Simulation summary

Task: estimate the r2SCAN result for a Mg<sub>Hf</sub>-Ti<sub>Hf</sub> pair in monoclinic HfO<sub>2</sub> (space group P2<sub>1</sub>/c) (net magnetization 1 μB (q = -1), 0 μB (q = -2)) (remark: one charge is never the lowest (negative U); the host also self-traps holes; such energies were too low in their lab check).
Answer: vertical valence-band-to-defect transition energy, initial charge -1 1.43 eV

Task: estimate the HISS result for silicon dangling bond with two Si neighbors and one O neighbor, near the interface between Si(001) and HfO<sub>2</sub> (0.4 Å into the Si from interface 1, the upper (001) face of Si against HfO2, total charge 0, reaction: Si-H + H2O → Si-OH + H2) (remark: one path at one site in one model; the reactants have a lower arrangement; the start differs between HSE06 and r2SCAN; not checked against measurements).
Answer: energy barrier from the initial state to the transition state 1.67 eV and ΔE<sub>rxn</sub> -0.50 eV

Task: estimate the LAK on r²SCAN geometries result for an In atom (bonded to 5 O and 1 H; to 6 O without the defect; 1.84 Å from the defect) at an O vacancy holding one H (charge -1; as H on metal; the missing O was bonded to 2 In and 1 Ga; nearest metals Ga at 1.6 Å, In at 1.9 Å, In at 2.4 Å, In at 3.1 Å and Ga at 3.1 Å) in amorphous In-Ga-O with In:Ga = 2:1 (remark: such values missed their lab check, which had only other elements; a learned potential made the glass; metals trap two of the electrons, and in HSE06 such forms are almost never as stable as charge +1).
Answer: ¹¹⁵In quadrupolar coupling constant C_Q 234 MHz

Task: estimate the ωB97M-V/SMD//B3LYP-D4 result for the third intermediate in the aqueous cleavage of the Si-N bond of SiF3-NHSiF3 (a cluster model of silicon nitride) by acid hydrolysis with H3O⁺ (3 further explicit waters, etchant at 1 mol/L, associative path; at this point: adduct).
Answer: Wiberg bond order (WBO) of the silicon–nitrogen bond to the leaving group 0.37, IAO charge on the central Si atom 2.04 e, IAO-derived partial atomic charge on the N being displaced -1.00 e and Wiberg bond order of the new Si–O bond 0.70

Task: estimate the r2SCAN result for Co<sub>Sn</sub> in rutile SnO<sub>2</sub> (space group P4<sub>2</sub>/mnm) (ground-state structure at each charge state q) (remark: the supercell may bias an open shell's anisotropy; not checked against measurements).
Answer: rate of change of formation energy with (001) in-plane biaxial tensile strain at charge 0 149 meV/% and ∂E<sub>form</sub>/∂ε for [100] uniaxial loading with free lateral relaxation, tensile strain positive, charge 0 30 meV/%

Task: estimate the DLPNO-CCSD(T)/CBS//B3LYP-D4 plus ωB97M-V/SMD solvation with no outer waters result for the reaction [Hf(C<sub>2</sub>O<sub>4</sub>)(OH)<sub>4</sub>]²⁻ + C<sub>2</sub>H<sub>2</sub>O<sub>4</sub> ⇌ [Hf(C<sub>2</sub>O<sub>4</sub>)<sub>2</sub>(OH)<sub>2</sub>(H<sub>2</sub>O)]²⁻ + H<sub>2</sub>O in aqueous solution (ligand, in any protonation state: oxalate) (remark: not checked against measurements, and ωB97M-V/SMD's mean absolute error on binding constants is 9.3 log units).
Answer: base-10 logarithm of the equilibrium constant at 25 °C 18.5

Task: estimate the PBE0-D3(BJ)/SMD//B3LYP-D4 result for the Si–Si bond-breaking reaction between HF<sub>2</sub>⁻ and SiF<sub>3</sub>-Si(SiH<sub>3</sub>)(GeH<sub>3</sub>)<sub>2</sub>, a cluster model for SiGe, in water (plus 3 explicit H2O, etchant conc. 1 M, proceeding associatively) (remark: this method missed its lab check; the vibrations don't confirm a saddle).
Answer: Gibbs free energy of TS3 relative to separated reactants (Si–Si cleavage, 25 °C) 27.5 kJ mol⁻¹

Q: What does r²SCAN+rVV10 give for polar orthorhombic (Pca21) HfO2 with Sr on 3.12% of the cation sites and Mo on 3.12% of the cation sites (stress-free, one quasi-random Hf30SrMoO64 cell, uniform polarization reversal through the tetragonal structure) (remark: this method missed its lab check; real films switch at far lower fields)?
A: The forward-switching intrinsic E<sub>c</sub>, from the steepest gradient of the energy–polarization path is 14.0 MV/cm and the homogeneous-switching coercive field from the path's steepest slope, backward is 12.8 MV/cm.

Task: estimate the r²SCAN+rVV10 result for initially clean m-WO<sub>3</sub>(001) with an adsorbed HBr density of 3.7 × 10¹⁴ cm⁻² (surface area of 1.08 nm² per cell) (remark: from a provisional projection).
Answer: ⟨ICOHP⟩ of intact W–O back bonds, before modification, surface W sites taking up 1 added Br -7.78 eV and post-modification mean ICOHP of surviving back bonds to O at surface W bonded to 1 added Br -7.25 eV

Q: What does r²SCAN with a full core hole give for an O atom (of a hydroxyl; neighbours Ga at 1.87 Å (which has 4 O), In at 2.18 Å (6 O); H at 1.028 Å; 1.03 Å from the defect) at interstitial H (charge +1; as a hydroxyl; nearest metals Ga at 2.3 Å, Zn at 2.5 Å, Ga at 2.7 Å, In at 2.7 Å and Ga at 3.0 Å) in amorphous In-Ga-Zn oxide (In:Ga:Zn = 3:2:1) (1 eV broadening, energy scale calibrated to ZnO's measured peak) (remark: not checked against measurements; a learned potential made the glass)?
A: The O K-edge absorption intensity at the top of peak 1 of 2 (as a cross section) is 0.82 Mb and the absolute height of the 2nd of 2 peaks in the oxygen K-edge absorption spectrum is 1.58 Mb.

Q: What does r²SCAN+rVV10 give for AlN (wurtzite), Mg content 16.7% and Zr content 16.7% of cation sites ((0001) epitaxial film, biaxial strain of +2%, alloy modelled by one Al<sub>32</sub>Mg<sub>8</sub>Zr<sub>8</sub>N<sub>48</sub> SQS, spatially uniform P reversal passing through hexagonal BN-like layers)?
A: The mean anion displacement relative to the cations is 0.971 Å and the Z* of an anion averaged over its travel is -3.05 e.

Task: estimate the HSE06 on r²SCAN geometries result for Ca-substituted InP (F-43m, 3.12% Ca occupancy on the In site, 6.1×10²⁰ cm⁻³) (periodic dopant array, charge state q = 0, cell fixed to the undoped r2SCAN+rVV10 lattice, no SOC) (remark: not checked against measurements).
Answer: Fermi level position below the valence band maximum 0.160 eV and height of the conduction-band minimum (CBM) above the Fermi energy 1.599 eV

Task: estimate the DD-PBE0 on HSE06 geometries result for a Ca<sub>Al</sub>-H<sub>i</sub> pair in α-Al<sub>2</sub>O<sub>3</sub> (charge -1, spin 1/2, about C1 symmetry, nucleus: Ca with 6 O at 2.07 to 2.29 Å, part of the defect, 2.71 Å from the atom with the most spin) (remark: this charge is never the stable one; the isotropic part lacks core polarization).
Answer: isotropic hyperfine coupling constant a<sub>iso</sub> of ⁴³Ca 1.40 MHz and anisotropic ⁴³Ca hyperfine constant b (A∥ = a + 2b) -0.12 MHz

Task: estimate the ωB97X-D3(BJ) result for BBr<sub>2</sub>I + HI → BBrI<sub>2</sub> + HBr (gas-phase protonolysis).
Answer: length of the first reactant's boron–bromine bond undergoing reaction 1.89 Å, Mayer bond order (MBO) of the reactive B–Br bond in the first reactant 1.37, Hirshfeld stockholder charge of the first reactant's boron atom 0.06 e, length of the reacting H–I bond in the second reactant 1.61 Å and Mayer bond order in reactant 2 of the H–I bond involved in the reaction 0.99

Q: What does r²SCAN+rVV10//rev-vdW-DF2 give for the splitting of surface-bound AlCl₃ into surface-bound AlCl₂ and Cl on the Al/Sc-terminated (111) face of Al₃Sc already carrying 4.3 N(CH₃)₂ adsorbates per square nanometer (1.16 nm² surface supercell) (remark: the same calculation in rev-vdW-DF2 missed its lab check on clean surfaces' barriers; the saddle has no imaginary mode on a rigid slab; the surface itself rearranges)?
A: The energy of the activated complex relative to the reactant in the gas phase is -0.99 eV.

Task: estimate the PBEsol on r²SCAN geometries result for calcium diffusion by exchange with a vacancy in HfN (space group Fm-3m) (Hf-substitutional, in a pair with V_Hf, rich limits at Δμ<sub>i</sub> = 0 or zero vacancy formation energy, whichever is reached first, without other compounds) (remark: the same calculation in r2SCAN missed its lab check; diffusion in real samples may be far faster).
Answer: Hf-rich activation energy for diffusion via equilibrium vacancies 6.78 eV and N-rich activation energy for diffusion via equilibrium vacancies 4.89 eV

Task: estimate the HSE06-D3(BJ)//r²SCAN+rVV10 with a CCSD(T) cluster correction result for the etch step (*NH)Si(CH3)3 + HF(g) → *NH2 + SiF(CH3)3(g) (HF breaking the last Si-N back bond) on α-cristobalite SiO<sub>2</sub>(101) surface with 4.9 single silanols/nm² (simulation cell of 1.63 nm²) (remark: r2SCAN+rVV10 missed its lab check on barriers; a higher saddle may lie on the way; the saddle covers only a later part of the step).
Answer: activation barrier relative to the adsorbed reactants 0.51 eV, transition state energy E<sub>TS</sub> referenced to the free reactants -0.12 eV and overall activation energy (maximum energy rise from any state to any later state, desorption included) 0.53 eV

Task: estimate the HSE06 on r²SCAN geometries result for an O atom (bonded to 3 Ga; 3.91 Å from the defect) at interstitial H (charge +1; as a hydroxyl; nearest metals Ga at 2.4 Å, Ga at 2.4 Å, Zn at 2.4 Å, Ga at 2.8 Å and Zn at 3.1 Å) in amorphous In-Ga-Zn oxide (In:Ga:Zn = 1:4:1) (remark: such values missed their lab check; a learned potential made the glass).
Answer: C_Q(¹⁷O) 4.60 MHz

Q: What does binary-encounter-Bethe (BEB) theory on Hartree-Fock orbitals with an ωB97M-V threshold give for gaseous TeMeCl (name: chloro(methyl)tellurium) (remark: this method missed its lab check)?
A: The peak electron-impact total ionization cross section (TICS) is 11.3 Å².

Task: estimate the PBEsol result for rutile-phase TiO<sub>2</sub> with 3 boron substituted for titanium and 1 interstitial boron for every 16 formula units (space group P1, lowest-energy configuration sampled, fully relaxed at zero pressure, a ≤ b in the parent rutile frame) (remark: the same calculation in PBEsol on the r2SCAN+rVV10 structure missed its lab check; the rutile cell can't hold a distortion that may lower it).
Answer: electronic contribution to the permittivity along a 6.10, ion-clamped dielectric constant along b 6.20 and high-frequency relative permittivity parallel to the c axis 6.77

Task: estimate the binary-encounter-Bethe (BEB) theory on G0W0 levels//ωB97X-D3(BJ) result for gaseous PH3 (name: phosphine) (remark: not checked against measurements).
Answer: total ionisation cross section σ<sub>ion</sub> for 12 eV electrons 0.243 Å², total ionisation cross section σ<sub>ion</sub> for 15 eV electrons 0.915 Å², total ionisation cross section σ<sub>ion</sub> for 20 eV electrons 2.26 Å², total ionisation cross section σ<sub>ion</sub> for 30 eV electrons 3.97 Å², total ionisation cross section σ<sub>ion</sub> for 50 eV electrons 5.01 Å² and total ionisation cross section σ<sub>ion</sub> for 70 eV electrons 5.03 Å²

Task: estimate the transition-state theory on HSE06//r²SCAN+rVV10 result for atomic V on a single SnS<sub>2</sub> sheet (1T polytype, isolated adatom) (remark: the same calculation in r2SCAN+rVV10 missed its lab check on barriers; the program warned about an electronic state; may depend on the cell and k-mesh; the prefactor is assumed, and may be tenfold off).
Answer: adatom hop rate per path along the easy diffusion direction at 25 °C 4.1e-07 s⁻¹, adatom hop rate per path along the easy diffusion direction at 100 °C 0.0036 s⁻¹, adatom hop rate per path along the easy diffusion direction at 250 °C 130 s⁻¹ and adatom hop rate per path along the easy diffusion direction at 400 °C 45000 s⁻¹

Task: estimate the r²SCAN ΔSCF result for an O atom (neighbours Ga at 1.92 Å (which has 4 O), Ga at 2.15 Å (5 O), In at 2.17 Å (5 O), In at 2.26 Å (6 O)) in amorphous In-Ga-Zn oxide (In:Ga:Zn = 2:3:1) (defect-free, quenched sample 7) (remark: not checked against measurements; a learned potential made the glass).
Answer: O 1s chemical shift in binding energy, referenced to the average of all O sites in the defect-free film 0.41 eV

Task: estimate the HSE06 result for a Li<sub>Al</sub>-S<sub>N</sub> pair in AlN (charge +1, spin 1, about Cs symmetry, nucleus: N with 4 Al at 1.87 to 1.90 Å, 2.91 Å from the atom with the most spin, mean of 2 alike).
Answer: ¹⁴N principal hyperfine coupling constant (smallest in magnitude) 0.08 MHz, nitrogen-14 hyperfine interaction tensor eigenvalue with the middle absolute value 0.10 MHz, principal ¹⁴N hyperfine coupling constant of largest magnitude 2.98 MHz and core spin-polarisation contribution to the ¹⁴N Fermi contact term -0.87 MHz